Calculated properties

DD-PBE0 on HSE06 geometries gives a carbon atom occupying an oxygen lattice site paired with an yttrium atom occupying an aluminum lattice site (CO–YAl) in sapphire (Al₂O₃) (charge +3, spin 1/2, about C1 symmetry, nucleus: O with 1 C at 1.40 Å and 3 Al at 1.94 to 2.11 Å, 1.4 Å from the atom with the most spin) an isotropic ¹⁷O HFCC of -12.7 MHz, a ¹⁷O dipolar hyperfine coupling T (A∥ = a_iso + 2T) of -16.0 MHz, a quadrupolar coupling constant χ of oxygen-17 of -7.59 MHz and a Voronoi atomic spin population ρ of 0.084 electrons. DFT-HSE06 predicts that a barium atom occupying a hafnium lattice site paired with a tungsten atom occupying a hafnium lattice site (BaHf–WHf) in baddeleyite-type HfO₂ (charge +1, spin 1/2, about C1 symmetry, nucleus: O with 3 Hf at 2.05 to 2.12 Å, 2.65 Å from the atom with the most spin) (remark: a lower, rearranged state exists) has an isotropic ¹⁷O HFCC of -6.52 MHz, a ¹⁷O dipolar hyperfine coupling T (A∥ = a_iso + 2T) of -4.21 MHz, a quadrupolar coupling constant χ of oxygen-17 of -0.72 MHz, an EFG asymmetry parameter η of 0.60, a Voronoi atomic spin population ρ of 0.023 electrons and a PAW-sphere s spin population of the atom of 0.001 electrons. DD-PBE0 on HSE06 geometries gives an iron atom occupying a zirconium lattice site (FeZr) in monoclinic ZrO₂ (P2₁/c, No. 14) (charge -2, spin 2, about C1 symmetry, nucleus: O with 2 Zr at 2.00 to 2.03 Å and 1 Fe at 2.15 Å, 2.15 Å from the atom with the most spin) an isotropic ¹⁷O HFCC of -9.08 MHz, a ¹⁷O dipolar hyperfine coupling T (A∥ = a_iso + 2T) of -1.99 MHz, a quadrupolar coupling constant χ of oxygen-17 of -0.39 MHz and a Voronoi atomic spin population ρ of 0.052 electrons.